LiHf2N3 [Cmcm, No. 63] by r2SCAN → holes' distance to the next band at their edge 0.17 eV
CuBO2 [I-42d, No. 122] by r2SCAN → holes' distance to the next band at their edge 0.20 eV, least vertical distance from the electrons' band to the next, near its edge 3.24 eV, holes' least distance to the next band, among the states near their edge 0.00 eV
Mg3ZnO4 [I4/mmm] by r2SCAN → holes' distance to the next band at their edge 0.78 eV, electrons' least distance to the next band, among the states near their edge 4.62 eV, holes' least distance to the next band, among the states near their edge 0.70 eV
TlFeSe2 [I-4m2, No. 119] by r2SCAN → holes' distance to the next band at their edge 0.51 eV, electrons' least distance to the next band, among the states near their edge 0.11 eV, holes' least distance to the next band, among the states near their edge 0.41 eV
Ruddlesden-Popper Sr2TiO4 by r2SCAN → holes' distance to the next band at their edge 0.22 eV, electrons' least distance to the next band, among the states near their edge 0.76 eV, holes' least distance to the next band, among the states near their edge 0.13 eV
Li2ZnGeO4 [I-4m2, No. 119] by r2SCAN → holes' distance to the next band at their edge 0.51 eV, electrons' least distance to the next band, among the states near their edge 3.21 eV, holes' least distance to the next band, among the states near their edge 0.43 eV
Ca2InS2Br3 [C2/m, No. 12] by r2SCAN+rVV10 → holes' distance to the next band at their edge 0.24 eV, electrons' least distance to the next band, among the states near their edge 0.61 eV, holes' least distance to the next band, among the states near their edge 0.22 eV, electron mass in the lightest direction within the layers 0.21 mₑ, ratio of the heaviest to the lightest electron mass within the layers 25.5
NaNbO2 [P-6m2, No. 187] by r2SCAN (remark: or more) → holes' distance to the next band at their edge 3.00 eV, holes' least distance to the next band, among the states near their edge 3.00 eV